{"formula": "a-SiO2 on a-InGaZnO4", "case": "O atom (bonded to 1 Si at 1.63 Å and 2 In at 2.21 to 2.31 Å; 0.5 Å into the amorphous InGaZnO4 from the interface) in a stack", "xc": "r2SCAN ΔSCF on HSE06 geometries", "remark": "atoms' shifts narrowly missed their lab check; one small model of the interface", "O 1s binding energy shift relative to the average inside the amorphous InGaZnO4 [eV]": 0.37}
{"formula": "amorphous oxide with a metal composition of In:Ga:Zn = 2:2:1", "case": "O atom (of a hydroxyl; neighbours Zn at 2.07 Å (which has 4 O), In at 2.22 Å (5 O), In at 2.32 Å (6 O); H at 0.969 Å; 0.97 Å from the defect) at interstitial H (charge -1; as a hydroxyl; nearest metals Zn at 2.4 Å, Zn at 2.5 Å, In at 2.8 Å, In at 2.9 Å and In at 2.9 Å)", "xc": "r2SCAN ΔSCF", "remark": "a learned potential made the glass; metals trap two of the electrons, and in HSE06 such forms are almost never as stable as charge +1; includes a lasting rearrangement of the glass; without the cell's charged background, about 0.2 eV higher per unit of positive charge", "O 1s XPS binding energy shift vs. the mean over O atoms in the defect-free film [eV]": 0.97}
{"formula": "amorphous oxide with a metal composition of In:Ga:Zn = 2:3:1", "case": "O atom (neighbours Ga at 1.93 Å (which has 4 O), In at 2.16 Å (6 O), In at 2.18 Å (5 O), In at 2.41 Å (6 O)), undefected host, quenched structure no. 2", "xc": "HSE06 ΔSCF on r2SCAN geometries", "remark": "not checked against measurements; a learned potential made the glass", "O 1s XPS binding energy shift vs. the mean over O atoms in the defect-free film [eV]": 0.11}
{"formula": "amorphous Ga2O3", "case": "hydroxyl's O at interstitial H (charge +1)", "xc": "HSE06 ΔSCF on r2SCAN geometries", "remark": "a learned potential made the glass; without the cell's charged background, about 0.2 eV higher per unit of positive charge; some sites include a lasting rearrangement of the glass", "O 1s ⟨ΔEb⟩ over 16 sites (zero at the mean O binding energy of the film without defects) [eV]": 1.38, "O 1s core-level shift (CLS) from the mean O 1s BE of the defect-free film, minimum across 16 sites [eV]": 0.75, "O 1s binding energy minus its mean over O atoms in the defect-free film, highest of 16 sites [eV]": 1.94}
{"formula": "alpha-quartz SiO2", "case": "C–H complex (C_{O}–H_{i}), charge -1, atom: O with 2 Si at 1.59 to 1.66 Å, 2.9 Å from the defect", "xc": "PBEsol ΔSCF on r2SCAN geometries", "remark": "such values missed their lab check", "ΔEB(O 1s) relative to the perfect crystal [eV]": -1.56}
{"formula": "a-InGaZnO4 cooled at a rate of 270 × 10¹² K/s", "case": "O atom (of a hydroxyl; neighbours In at 2.17 Å (which has 6 O), In at 2.19 Å (3 O); H at 1.048 Å; 1.05 Å from the defect) at interstitial H (charge -1; as a hydroxyl; nearest metals Ga at 2.2 Å, In at 2.6 Å, In at 2.6 Å, Zn at 2.9 Å and In at 3.4 Å)", "xc": "r2SCAN ΔSCF", "remark": "a learned potential made the glass; it may ionize in a larger cell; metals trap two of the electrons, and in HSE06 such forms are almost never as stable as charge +1; without the cell's charged background, about 0.2 eV higher per unit of positive charge", "O 1s XPS binding energy shift vs. the mean over O atoms in the defect-free film [eV]": 0.00}
{"formula": "HfO2/N-incorporated SiO2 on (001) silicon", "case": "O atom (bonded to 2 Si at 1.62 to 1.63 Å with an angle of 123°; 2.1 Å into the amorphous SiO2 from the Si/SiO2 interface at the channel's upper face) in a stack", "xc": "HSE06 ΔSCF", "remark": "atoms' shifts narrowly missed their lab check; one small model of the interface", "shift in oxygen 1s binding energy from the average for atoms inside the amorphous SiO2 layer atop the channel [eV]": -0.26}
{"formula": "monoclinic ZrO2", "case": "vanadium at the Zr position, charge +1, atom: O with 3 Zr at 2.06 to 2.14 Å, 2.8 Å from the defect", "xc": "r2SCAN ΔSCF", "remark": "such values missed their lab check", "O 1s core-level shift relative to the same site in the perfect crystal [eV]": -0.41, "O 1s core-level shift with respect to the site-averaged pristine bulk value [eV]": -0.19, "initial-state O 1s binding-energy shift with respect to the corresponding site in the pristine crystal [eV]": -0.38, "final-state term of the O 1s CLS (referenced to the equivalent site in the defect-free bulk) [eV]": -0.03}
{"formula": "Si(001)–SiO2 interface model 2", "case": "O atom (bonded to 2 Si at 1.62 to 1.64 Å with an angle of 130°; 2.6 Å from the defect's centre; 0.2 Å into the Si from the interface) at interstitial H (charge 0; spin moment 1 μB; 1.9 Å into the Si from the interface) in a stack", "xc": "PBEsol ΔSCF on HSE06 geometries", "remark": "atoms' shifts narrowly missed their lab check; one small model of the interface; the mean of any spin-split line", "ΔEB(O 1s) relative to the same atom in the defect-free system [eV]": -0.11}
{"formula": "bare Mo(110)", "case": "O atom (in CO; bonded to C, and to Mo of the surface) of reacted COS (split into CO (on Mo) and S (on Mo)), coverage 0.89 per nm²", "xc": "RPBE ΔSCF on r2SCAN+rVV10 geometries", "remark": "not checked against measurements; other products may be lower", "BE(O 1s) + Φ(adsorbate-free surface) − BE(O 1s, O bonded to C in COS gas) [eV]": -4.86}
{"formula": "bare, unpassivated (0001) surface of the α polymorph of Al2O3", "case": "O atom (bonded to H and C, and to Al of the surface; donating an H bond to O) of intact adsorbed acetylacetone (enol), adsorbed at a surface density of 0.73 × 10¹⁴ per cm²", "xc": "PBEsol ΔSCF on r2SCAN+rVV10 geometries", "remark": "not checked against measurements; at best metastable, as a reacted form is lower", "core-level O 1s binding-energy shift (relative to O bonded to H and C in gaseous Hacac) [eV]": 1.44}
{"formula": "clean Si(100)-p(2×2) with buckled dimers", "case": "O atom (bonded to C, and to Si of the surface; O-C 1.31 Å, O-surface Si 1.83 Å) of intact adsorbed Mo(CO)6, adsorbed at a surface density of 0.85 × 10¹⁴ per cm²", "xc": "r2SCAN ΔSCF on r2SCAN+rVV10 geometries", "remark": "not checked against measurements; at best metastable, as a reacted form is lower; less sure, as electrons probably drifted into a level that the hole pulls down", "core-level O 1s binding-energy shift (relative to O bonded to C in gaseous hexacarbonylmolybdenum) [eV]": -2.51, "final-state (screening) part of the O 1s shift (relative to O bonded to C in gaseous hexacarbonylmolybdenum) [eV]": -2.24}
{"formula": "amorphous oxide with a metal composition of In:Ga:Zn = 5:1:6", "case": "O atom (neighbours In at 2.09 Å (which has 4 O), In at 2.15 Å (5 O), In at 2.21 Å (5 O), In at 2.44 Å (6 O); 1.77 Å from the defect) at an O vacancy (charge +2; the missing O was bonded to 4 In; nearest metals In at 1.7 Å, In at 2.1 Å, In at 2.3 Å, In at 2.5 Å and Zn at 3.2 Å)", "xc": "r2SCAN ΔSCF", "remark": "not checked against measurements; a learned potential made the glass; includes a lasting rearrangement of the glass; without the cell's charged background, about 0.2 eV higher per unit of positive charge", "O 1s XPS binding energy shift vs. the mean over O atoms in the defect-free film [eV]": 0.37}
{"formula": "Al2O3 film on a cation-terminated (001) In0.5Ga0.5As substrate", "case": "O atom (bonded to 3 Al at 1.78 to 1.91 Å; 2.8 Å from the defect's centre; 4.1 Å into the amorphous Al2O3 from the interface) at an O vacancy (charge +2; 5.8 Å into the amorphous Al2O3 from the interface) in a stack", "xc": "r2SCAN ΔSCF on HSE06 geometries", "remark": "atoms' shifts narrowly missed their lab check; one small model of the interface; the alloy is an ordered stand-in; atoms move off their sites", "O 1s XPS peak shift toward higher binding energy from the average position inside the amorphous Al2O3 before the defect is introduced [eV]": -0.08}
{"formula": "a-In2O3", "case": "O atom (of a hydroxyl; neighbours In at 2.20 Å (which has 6 O), In at 2.21 Å (5 O), In at 2.36 Å (5 O); H at 0.989 Å; 0.99 Å from the defect) at interstitial H (charge -1; as a hydroxyl; nearest metals In at 2.2 Å, In at 2.4 Å, In at 2.5 Å, In at 3.0 Å and In at 3.4 Å)", "xc": "r2SCAN ΔSCF", "remark": "a learned potential made the glass; it may ionize in a larger cell; metals trap two of the electrons, and in HSE06 such forms are almost never as stable as charge +1; without the cell's charged background, about 0.2 eV higher per unit of positive charge", "O 1s XPS binding energy shift vs. the mean over O atoms in the defect-free film [eV]": 1.25}
{"formula": "amorphous oxide with a metal composition of In:Ga:Zn = 1:1:4", "case": "O atom (neighbours Ga at 1.84 Å (which has 4 O), Zn at 1.99 Å (4 O), Zn at 2.02 Å (4 O)), undefected host, quenched structure no. 1", "xc": "HSE06 ΔSCF on r2SCAN geometries", "remark": "not checked against measurements; a learned potential made the glass", "O 1s XPS binding energy shift vs. the mean over O atoms in the defect-free film [eV]": -0.31}
{"formula": "hydroxylated hexagonal La2O3(0001), with 10.0 OH per nm²", "case": "surface O atom (bonded to H and 2 La, and to Zr of the adsorbate; donating an H bond to O; 0.1 Å above the adsorbate-free surface's top heavy atom) beside the adsorbed product of the step O-H* + ZrCp(NMe2)3 → O-Zr(C5H5)(NMe2)2* + HNMe2, coverage 0.83 per nm²", "xc": "r2SCAN ΔSCF on r2SCAN+rVV10 geometries", "remark": "its lab check passed, but had no case like this; one of several forms of this termination; the surface is metastable, as it has a lower form; the substrate's O line converged slowly; the product may have lower forms; a little less sure, as it converged slowly", "EB(O 1s) − EB(substrate O 1s) [eV]": 2.51, "final-state component of the O 1s CLS (referenced to the substrate line) [eV]": 1.13}
{"formula": "amorphous In-Ga-Zn oxide (In:Ga:Zn = 1:1:2)", "case": "O atom (of a hydroxyl; neighbours Zn at 2.03 Å (which has 4 O), Zn at 2.07 Å (4 O), In at 2.27 Å (6 O); H at 0.988 Å; 0.99 Å from the defect) at interstitial H (charge +1; as a hydroxyl; nearest metals Zn at 2.2 Å, Zn at 2.5 Å, Zn at 2.5 Å, In at 2.7 Å and Zn at 3.1 Å)", "xc": "LAK ΔSCF on r2SCAN geometries", "remark": "a learned potential made the glass; without the cell's charged background, about 0.2 eV higher per unit of positive charge", "O 1s XPS binding energy shift vs. the mean over O atoms in the defect-free film [eV]": 1.79}
{"formula": "a-HfO2 on a-SiO2", "case": "O atom (bonded to 1 Si at 1.63 Å and 2 Hf at 2.13 to 2.20 Å; 4.6 Å from the defect's centre; 1.0 Å into the amorphous HfO2 from the interface) at an O vacancy (charge -1; spin moment 1 μB; 3.1 Å into the amorphous SiO2 from the interface) in a stack", "xc": "r2SCAN ΔSCF on HSE06 geometries", "remark": "atoms' shifts narrowly missed their lab check; one small model of the interface; the mean of any spin-split line", "O 1s XPS peak shift toward higher binding energy from the average position inside the amorphous HfO2 before the defect is introduced [eV]": 0.59}
{"formula": "amorphous oxide with a metal composition of In:Ga:Zn = 2:1:1", "case": "hydroxyl's O at interstitial H (charge -1; with two electrons trapped on metals)", "xc": "LAK ΔSCF on r2SCAN geometries", "remark": "a learned potential made the glass; without the cell's charged background, about 0.2 eV higher per unit of positive charge; most sites may ionize in a larger cell; some sites aren't minima in HSE06; most sites include a lasting rearrangement of the glass; most sites are probably less stable than at charge +1", "O 1s core-level shift (CLS) averaged over the 3 sites with 1 In, 1 Ga and 1 Zn as bonded neighbours, referenced to the mean O binding energy in the defect-free film [eV]": 2.11, "O 1s core-level binding energy shift relative to the O average in the defect-free film, averaged over the 3 sites bonded to 1 In and 2 Zn [eV]": 0.93}
{"formula": "orthorhombic Hf0.5Zr0.5O2(100)/amorphous SiO2 stack", "case": "O atom (bonded to 1 Si at 1.61 Å and 1 Hf at 2.12 Å with an angle of 126°; 0.7 Å into the amorphous SiO2 from the interface) in a stack", "xc": "HSE06 ΔSCF", "remark": "atoms' shifts narrowly missed their lab check; one small model of the interface; the alloy is an ordered stand-in; includes this model's interface dipole", "ΔBE(O 1s) vs. the o-Hf0.5Zr0.5O2 interior mean [eV]": -0.32}
{"formula": "amorphous In-Ga-Zn oxide (In:Ga:Zn = 2:1:2)", "case": "O atom (of a hydroxyl; neighbours In at 2.21 Å (which has 6 O), In at 2.32 Å (6 O), In at 2.34 Å (5 O); H at 0.993 Å; 0.99 Å from the defect) at interstitial H (charge +1; as a hydroxyl; nearest metals In at 2.5 Å, Ga at 2.7 Å, In at 2.7 Å, In at 2.9 Å and Ga at 2.9 Å)", "xc": "HSE06 ΔSCF on r2SCAN geometries", "remark": "a learned potential made the glass; without the cell's charged background, about 0.2 eV higher per unit of positive charge", "O 1s XPS binding energy shift vs. the mean over O atoms in the defect-free film [eV]": 1.60}
{"formula": "amorphous oxide with a metal composition of In:Ga:Zn = 3:1:1", "case": "O atom (neighbours Zn at 1.95 Å (which has 4 O), Zn at 1.96 Å (4 O), Zn at 2.05 Å (4 O), In at 2.23 Å (6 O); 2.9 Å from the defect) at an O vacancy (charge +2; the missing O was bonded to 2 In and 2 Zn; nearest metals In at 2.0 Å, Zn at 2.3 Å, Zn at 2.3 Å, In at 3.0 Å and Zn at 3.4 Å)", "xc": "HSE06 ΔSCF on r2SCAN geometries", "remark": "not checked against measurements; a learned potential made the glass; includes a lasting rearrangement of the glass; without the cell's charged background, about 0.2 eV higher per unit of positive charge", "O 1s XPS binding energy shift vs. the mean over O atoms in the defect-free film [eV]": 0.53}
{"formula": "a-Si3N4 with 4.3 NH2/nm² and 4.3 NH/nm²", "case": "O atom (bonded to O, and to N of the surface) of intact adsorbed O3, adsorbed at a surface density of 0.86 × 10¹⁴ per cm²", "xc": "PBEsol ΔSCF on r2SCAN+rVV10 geometries", "remark": "not checked against measurements; one small patch, and a learned potential made the glass; the surface is metastable, as it has a lower form; at best metastable, as a reacted form is lower; less sure, as electrons probably drifted into a level that the hole pulls down", "O 1s XPS chemical shift referenced to the O-bonded O atom of gas-phase O3 [eV]": -4.41}
{"formula": "amorphous oxide with a metal composition of In:Ga:Zn = 2:1:3", "case": "O atom (of a hydroxyl; neighbours Zn at 1.97 Å (which has 4 O), Ga at 2.18 Å (5 O), In at 2.26 Å (6 O); H at 1.009 Å; 1.01 Å from the defect) at interstitial H (charge -1; as a hydroxyl; nearest metals Ga at 2.4 Å, Zn at 2.5 Å, Zn at 2.5 Å, In at 2.5 Å and Zn at 2.6 Å)", "xc": "LAK ΔSCF on r2SCAN geometries", "remark": "a learned potential made the glass; it may ionize in a larger cell; metals trap two of the electrons, and in HSE06 such forms are almost never as stable as charge +1; includes a lasting rearrangement of the glass; without the cell's charged background, about 0.2 eV higher per unit of positive charge", "O 1s XPS binding energy shift vs. the mean over O atoms in the defect-free film [eV]": 1.03}
{"formula": "a-ZrO2 on a-Al2O3", "case": "O atom (bonded to 3 Zr at 2.06 to 2.12 Å; 4.9 Å from the defect's centre; 4.0 Å into the amorphous ZrO2 from the interface) at an O vacancy (charge 0; 0.3 Å into the amorphous Al2O3 from the interface) in a stack", "xc": "r2SCAN ΔSCF on HSE06 geometries", "remark": "atoms' shifts narrowly missed their lab check; one small model of the interface", "ΔEB(O 1s) relative to the same atom in the defect-free system [eV]": 0.03}
{"formula": "amorphous Ga-Zn-O with Ga:Zn = 1:2", "case": "O atom (neighbours Ga at 1.86 Å (which has 4 O), Zn at 1.95 Å (4 O), Zn at 1.97 Å (4 O), Zn at 2.20 Å (4 O)), undefected host, quenched structure no. 2", "xc": "HSE06 ΔSCF on r2SCAN geometries", "remark": "not checked against measurements; a learned potential made the glass", "O 1s XPS binding energy shift vs. the mean over O atoms in the defect-free film [eV]": 0.39}
{"formula": "a-Al2O3 on a-InGaZn4O7", "case": "O atom (bonded to 3 Al at 1.76 to 1.80 Å; 1.9 Å into the amorphous Al2O3 from the interface) in a stack", "xc": "PBEsol ΔSCF on HSE06 geometries", "remark": "atoms' shifts narrowly missed their lab check; one small model of the interface; includes this model's interface dipole", "O 1s binding energy shift relative to the average inside the amorphous InGaZn4O7 [eV]": 1.27, "O 1s XPS shift (initial-state part, referenced to the average peak position inside the amorphous InGaZn4O7 film) [eV]": -0.27, "final-state screening component of the O 1s XPS shift from the mean line in the bulk-like region of the amorphous InGaZn4O7 [eV]": 1.54}
{"formula": "amorphous In-Zn oxide (In:Zn = 2:1)", "case": "O atom (of those within 4 Å) whose 1s level changes most at interstitial H (charge -1)", "xc": "LAK ΔSCF on r2SCAN geometries", "remark": "not checked against measurements; a learned potential made the glass; without the cell's charged background, about 0.2 eV higher per unit of positive charge; some sites aren't minima in HSE06; most sites probably have a lower form", "O 1s ⟨ΔEb⟩ over 8 sites (zero at the mean O binding energy of the film without defects) [eV]": -0.21, "O 1s core-level shift (CLS) from the mean O 1s BE of the defect-free film, minimum across 8 sites [eV]": -0.60, "O 1s binding energy minus its mean over O atoms in the defect-free film, highest of 8 sites [eV]": 0.11}
{"formula": "amorphous oxide with a metal composition of In:Ga:Zn = 3:2:1", "case": "O atom (neighbours Ga at 1.80 Å (which has 4 O), Zn at 1.95 Å (5 O), Ga at 2.10 Å (6 O); 2.88 Å from the defect) at interstitial H (charge -1; as H on metal; nearest metals In at 1.9 Å, In at 2.0 Å, Ga at 2.8 Å, Ga at 3.0 Å and In at 3.5 Å)", "xc": "r2SCAN ΔSCF", "remark": "not checked against measurements; a learned potential made the glass; the structure isn't a minimum in HSE06; usually not the lowest form at this charge; without the cell's charged background, about 0.2 eV higher per unit of positive charge", "O 1s XPS binding energy shift vs. the mean over O atoms in the defect-free film [eV]": 0.02}
{"formula": "a-Al2O3 on a-InGaZnO4", "case": "O atom (bonded to 3 Al at 1.75 to 2.02 Å; 2.8 Å from the defect's centre; 3.1 Å into the amorphous Al2O3 from the interface) at an O vacancy (charge 0; 2.0 Å into the amorphous Al2O3 from the interface) in a stack", "xc": "HSE06 ΔSCF", "remark": "atoms' shifts narrowly missed their lab check; one small model of the interface; includes a wider rearrangement of the stack; not converged with the cell's size", "ΔEB(O 1s) relative to the same atom in the defect-free system [eV]": 0.19}
{"formula": "monoclinic HfO2", "sg": "P21/c", "case": "As on Hf's site, charge -1, atom: O with 3 Hf at 2.08 to 2.13 Å and 1 As at 2.60 Å, 2.6 Å from the defect", "xc": "r2SCAN ΔSCF", "remark": "such values missed their lab check", "O 1s core-level shift relative to the same site in the perfect crystal [eV]": -0.90, "O 1s core-level shift with respect to the site-averaged pristine bulk value [eV]": -0.66, "initial-state O 1s binding-energy shift with respect to the corresponding site in the pristine crystal [eV]": -0.78, "final-state term of the O 1s CLS (referenced to the equivalent site in the defect-free bulk) [eV]": -0.12}